Calculated properties

Q: What does GGA-PBE give for the (11-20) surface of Pb3GeSn2 (P3m1) (7.1 Å film)?
A: The mean nearest-neighbour distance is 2.910 Å, the separation of the film's two opposite outermost atomic planes is 5.715 Å and the smallest interatomic separation is 2.788 Å.

Q: What does GGA-PBE give for a (0 0 1) slab of CuP2 (P2_1/c) (10.5-Å-thick slab)?
A: The mean nearest-neighbour distance is 2.231 Å, the separation of the film's two opposite outermost atomic planes is 9.394 Å and the smallest interatomic separation is 2.166 Å.

Q: What does GGA-PBEsol give for a (11-20) slab of L11 PtAg (5.6-Å-thick slab)?
A: The mean nearest-neighbour distance is 2.672 Å, the separation of the film's two opposite outermost atomic planes is 4.320 Å and the smallest interatomic separation is 2.592 Å.

Q: What does r2SCAN+D3(BJ) give for a sheet of PdTaNbS6 (Cm) (1 layer)?
A: The mean nearest-neighbour distance is 2.400 Å, the distance between the outermost atomic planes is 3.632 Å, the unit cell dimension a is 3.276 Å and the lattice parameter b is 18.19 Å.

Task: estimate the GGA-PBEsol result for a (0 1 0) slab of M'-type LuTaO4 (10.8-Å-thick slab).
Answer: mean nearest-neighbour distance 1.953 Å, separation of the film's two opposite outermost atomic planes 9.943 Å and smallest interatomic separation 1.848 Å

Task: estimate the GGA-PBE result for a (11-20) slab of Sn2CGe (P3m1) (3.9-Å-thick slab).
Answer: mean nearest-neighbour distance 2.221 Å, separation of the film's two opposite outermost atomic planes 3.305 Å and smallest interatomic separation 2.071 Å

Task: estimate the GGA-PBE result for a slab model of the (10-10) surface of Ru (about 7 Å thick, with iridium in place of the outermost ruthenium).
Answer: mean nearest-neighbour distance 2.618 Å, distance between the outermost atomic planes 5.220 Å and shortest interatomic distance between a substituted site and the remainder of the film 2.616 Å

Q: What does GGA-PBEsol give for a (11-20) slab of ordered Hf0.5Zr0.5C (R-3m) (4.9-Å-thick slab)?
A: The mean nearest-neighbour distance is 2.254 Å, the separation of the film's two opposite outermost atomic planes is 3.175 Å and the smallest interatomic separation is 2.225 Å.

Q: What does GGA-PBE give for a (0 1 0) slab of ordered Ga0.6Al0.4As0.8Sb0.2 (Imm2) (8.3-Å-thick slab)?
A: The mean nearest-neighbour distance is 2.488 Å, the separation of the film's two opposite outermost atomic planes is 7.014 Å and the smallest interatomic separation is 2.451 Å.

Task: estimate the GGA-PBE result for the (001) surface of TiRuSi (Pnma) (3.6 Å film).
Answer: mean nearest-neighbour distance 2.432 Å, separation of the film's two opposite outermost atomic planes 2.351 Å and smallest interatomic separation 2.388 Å

Q: What does GGA-PBEsol give for a (10-10) slab of CsC8 (P6/mmm) (8.6-Å-thick slab)?
A: The mean nearest-neighbour distance is 1.612 Å, the separation of the film's two opposite outermost atomic planes is 9.156 Å and the smallest interatomic separation is 1.424 Å.

Task: estimate the r2SCAN+D3(BJ) result for an ultrathin sheet of In5GaTe3Se3 (Cm) (N = 2 layers).
Answer: mean nearest-neighbour distance 2.637 Å, distance between the outermost atomic planes 14.31 Å and average spacing between adjacent layers 8.698 Å

Task: estimate the GGA-PBE result for a (0 1 0) slab of TaW (Cmmm) (4.6-Å-thick slab).
Answer: mean nearest-neighbour distance 2.679 Å, separation of the film's two opposite outermost atomic planes 2.307 Å and smallest interatomic separation 2.563 Å

Q: What does GGA-PBEsol give for a (0 1 0) slab of LiSr2Ge3 (Pnnm) (5.9-Å-thick slab)?
A: The mean nearest-neighbour distance is 2.780 Å, the separation of the film's two opposite outermost atomic planes is 4.784 Å and the smallest interatomic separation is 2.507 Å.

Task: estimate the PBE+D3(BJ) result for a sheet of CuCl (P42/ncm) (4 layers).
Answer: mean nearest-neighbour distance 2.165 Å, distance between the outermost atomic planes 20.60 Å and average spacing between adjacent layers 5.739 Å

Task: estimate the GGA-PBE result for the (010) surface of WMoSi4 (P21/m) (9.1 Å film).
Answer: mean nearest-neighbour distance 2.540 Å, separation of the film's two opposite outermost atomic planes 6.916 Å and smallest interatomic separation 2.513 Å

Q: What does GGA-PBEsol give for a (1 1 0) slab of CsCl-type FeRh (10.5-Å-thick slab)?
A: The mean nearest-neighbour distance is 2.532 Å, the separation of the film's two opposite outermost atomic planes is 8.486 Å and the smallest interatomic separation is 2.477 Å.

Q: What does GGA-PBEsol give for a (10-10) slab of greenockite (CdS) (7.2-Å-thick slab)?
A: The mean nearest-neighbour distance is 2.452 Å, the separation of the film's two opposite outermost atomic planes is 5.269 Å and the smallest interatomic separation is 2.414 Å.

Q: What does GGA-PBE give for a (1 1 0) slab of HfPtS2Se2 (Imm2) (5.3-Å-thick slab)?
A: The mean nearest-neighbour distance is 2.423 Å, the separation of the film's two opposite outermost atomic planes is 3.346 Å and the smallest interatomic separation is 2.382 Å.

Task: estimate the GGA-PBEsol result for a (1 0 0) slab of ordered MgSn0.5Si0.5N2 (I-4) (11.8-Å-thick slab).
Answer: mean nearest-neighbour distance 1.869 Å, separation of the film's two opposite outermost atomic planes 10.86 Å and smallest interatomic separation 1.727 Å

Q: What does PBE+D3(BJ) give for an ultrathin sheet of ordered InSe0.5S0.5 (P-3m1) (N = 2 layers)?
A: The mean nearest-neighbour distance is 2.593 Å, the distance between the outermost atomic planes is 13.44 Å and the average spacing between adjacent layers is 8.078 Å.

Task: estimate the GGA-PBE result for a slab model of the (010) surface of CdHgZnTe3 (thickness ≈ 9 Å, indexed as {100} in the underlying tetragonal cell, Se substituted for the outermost Te).
Answer: mean nearest-neighbour distance 2.625 Å, distance between the outermost atomic planes 6.885 Å and shortest interatomic distance between a substituted site and the remainder of the film 2.448 Å

Task: estimate the GGA-PBE result for a sheet of SnGeH (with F for the outermost H).
Answer: mean nearest-neighbour distance 2.124 Å, distance between the outermost atomic planes 7.989 Å and shortest interatomic distance between a substituted site and the remainder of the film 1.938 Å

Q: What does GGA-PBEsol give for a (0 1 0) slab of PdNiSi2 (Pmn2_1) (16.1-Å-thick slab)?
A: The mean nearest-neighbour distance is 2.329 Å, the separation of the film's two opposite outermost atomic planes is 14.89 Å and the smallest interatomic separation is 2.250 Å.

Q: What does DFT-LDA give for a (10-10) slab of Sc2VN3 (P-3m1) (5.2-Å-thick slab)?
A: The mean nearest-neighbour distance is 1.964 Å, the separation of the film's two opposite outermost atomic planes is 4.066 Å and the smallest interatomic separation is 1.824 Å.

Task: estimate the GGA-PBE result for a (1 1 0) slab of rock-salt ScN (8.0-Å-thick slab).
Answer: mean nearest-neighbour distance 2.161 Å, separation of the film's two opposite outermost atomic planes 6.200 Å and smallest interatomic separation 2.129 Å

Q: What does DFT-LDA give for the (11-20) surface of Hg2AsI (R3m) (4.4 Å film)?
A: The mean nearest-neighbour distance is 2.570 Å, the separation of the film's two opposite outermost atomic planes is 3.183 Å and the smallest interatomic separation is 2.489 Å.

Q: What does GGA-PBEsol give for a slab model of the (11-20) surface of AlBN2 (film thickness ~7 Å, {110}-oriented with respect to the parent cubic axes, As in place of the outermost Al)?
A: The mean nearest-neighbour distance is 1.612 Å, the distance between the outermost atomic planes is 6.337 Å and the shortest interatomic distance between a substituted site and the remainder of the film is 1.909 Å.

Task: estimate the GGA-PBEsol result for a (1 0 0) slab of CoPtSi2 (Pmn2_1) (6.8-Å-thick slab).
Answer: mean nearest-neighbour distance 2.258 Å, separation of the film's two opposite outermost atomic planes 5.040 Å and smallest interatomic separation 2.186 Å

Task: estimate the GGA-PBE result for a (1 0 0) slab of Fe2CoNi (Imm2) (3.7-Å-thick slab).
Answer: mean nearest-neighbour distance 2.392 Å, separation of the film's two opposite outermost atomic planes 2.403 Å and smallest interatomic separation 2.289 Å

Q: What does GGA-PBEsol give for a (1 0 0) slab of CoCu2 (I4/mmm) (3.7-Å-thick slab)?
A: The mean nearest-neighbour distance is 2.356 Å, the separation of the film's two opposite outermost atomic planes is 2.422 Å and the smallest interatomic separation is 2.080 Å.

Q: What does GGA-PBE give for the (11-20) surface of InAlZnO4 (R3m) (4.9 Å film)?
A: The mean nearest-neighbour distance is 1.904 Å, the separation of the film's two opposite outermost atomic planes is 3.545 Å and the smallest interatomic separation is 1.764 Å.